DFT results

According to rev-vdW-DF2, HfZrTi₂Te₈ (space group P2/m) (uniaxially strained by -1.5% along [100]) has a cell volume per atom of 28.0 Å^3/atom.